Computed values

PtAs (space group P63/mmc), (11-20) surface, 7.8 Å film by DFT-PBEsol => work function 4.38 eV
SnHfSe4 (space group #10), atomically thin sheet, 3 layers by r2SCAN+D3(BJ) => density of electronic states g(E) within roughly 0.2 eV on either side of the Fermi level 0.187 states/eV per atom